Computed values

Within r2SCAN+rVV10, BaFeRhAs2 in I-4m2, no. 119 is found to have a volume of 20 Å³ per atom.
Within DFT (r2SCAN), CoPSe in Pbca, no. 61 is found to have a volume of 15 Å³ per atom.